First-principles data

monoclinic InGaZnO4 (space group #10), complex formed by a H interstitial defect and an In-site vacancy, Ga and Zn ordered in rows, charge -2, on the In site with 6 O at 2.15 to 2.21 Å, atom: In with 6 O at 2.06 to 2.32 Å, 3.2 Å from the defect by HSE06 ΔSCF on r²SCAN geometries (remark: such values missed their lab check, which had only other elements) -> In 3d core-level shift relative to the same site in the perfect crystal -0.99 eV, ΔEB(In 3d) relative to the perfect-crystal In site average -1.01 eV
In2O3 in the amorphous state, In atom (neighbours O at 2.06, 2.14 and 2.17 Å; H at 1.78 and 2.20 Å; nearest metal In at 3.35 Å; 1.78 Å from the defect) at an O vacancy holding two H (charge 0; as two H on metals; the missing O was bonded to 4 In; nearest metals In at 2.0 Å, In at 2.1 Å, In at 2.9 Å, In at 3.2 Å and In at 3.6 Å) by HSE06 ΔSCF on r²SCAN geometries (remark: not checked against measurements; a learned potential made the glass; the structure isn't a minimum in HSE06) -> In 3d binding energy relative to the average for indium in the defect-free film 0.33 eV
a-In–Ga–Zn–O with cation ratio In:Ga:Zn = 5:1:6, In atom (with a share of the trapped electrons; neighbours O at 2.04, 2.10 and 2.25 Å; nearest metal Zn at 2.83 Å; 1.65 Å from the defect) at an O vacancy (charge 0; the missing O was bonded to 2 In and 2 Zn; nearest metals In at 1.6 Å, Zn at 1.8 Å, Zn at 2.1 Å, In at 2.3 Å and Ga at 3.7 Å) by r²SCAN ΔSCF (remark: not checked against measurements; a learned potential made the glass) -> In 3d binding energy relative to the average for indium in the defect-free film -0.42 eV
a-In–Ga–Zn–O with cation ratio In:Ga:Zn = 10:1:1, nearest metal to an H on metal at an O vacancy holding two H (charge +2) by r²SCAN ΔSCF (remark: not checked against measurements; a learned potential made the glass; without the cell's charged background, about 0.2 eV higher per unit of positive charge) -> ΔEB(In 3d) relative to the In average in the defect-free film (mean of 4 sites where the atom is In) 0.33 eV, In 3d CLS (min. of 4 In sites, site BE minus average In BE in the defect-free film) 0.19 eV, In 3d binding energy minus its mean over In atoms in the defect-free film, highest of 4 sites where the atom in question is In 0.64 eV